Calculated properties

HSE predicts that Sr on Hf's site next to Sr on Hf's site in HfO2 in Pca21 (charge 0, spin 1, about C1 symmetry, nucleus: Sr with 8 O at 2.31 to 3.09 Å, part of the defect, 3.35 Å from the atom with the most spin) (remark: the electron may be partly the host's own) has a ⁸⁷Sr quadrupolar coupling constant C<sub>Q</sub> of -56.8 MHz, an EFG asymmetry parameter η of 0.80 and a spin density integrated over the atom's Voronoi cell of 0.000 electrons.

HSE predicts that La on Zr's site next to Sr on Hf's site in HfZrO4 in Pc (polar orthorhombic phase, Hf and Zr in alternate (001) planes, charge 0, spin 1/2, about C1 symmetry, nucleus: Sr with 8 O at 2.31 to 3.11 Å, part of the defect, 5.73 Å from the atom with the most spin) (remark: the defect's images may have set the spin's place) has a ⁸⁷Sr quadrupolar coupling constant C<sub>Q</sub> of -48.7 MHz, an EFG asymmetry parameter η of 0.84 and a spin density integrated over the atom's Voronoi cell of 0.000 electrons.

DD-PBE0 on HSE06 geometries gives Sr replacing Zr in monoclinic zirconia in P2<sub>1</sub>/c, no. 14 (charge -1, spin 1/2, about C1 symmetry, nucleus: Sr with 7 O at 2.29 to 2.49 Å, part of the defect, 2.38 Å from the atom with the most spin) (remark: this charge is never the stable one; the sign means little, as η is near 1) a ⁸⁷Sr quadrupolar coupling constant C<sub>Q</sub> of 71.2 MHz.